Crystal; Space group; System; expt.; Theory; Result
Sc7InN8; C2/m; +1% biaxial strain in the (010) plane; -; GGA-PBE; "maximum first-shell bond length around indium 2.365 Å; out-of-plane strain normal to (010) -0.468 %"
rock-salt GeS; -; -; GeS (Pnma): formation enthalpy = -0.358 eV/atom (298 K); PET-OMat-S (machine-learned potential); heat of formation -0.21 eV per atom